| Formula | Space group | Method | Remark | Energy relative to the composition-weighted average of Ti2TaGe2 and Zr2TaGe2 in their P4/mbm forms [meV per atom] |
|---|---|---|---|---|
| TaTiZrGe2 | Cmmm | MS2 | doubtful: it includes the strain energy of another functional's geometry | 20.95 |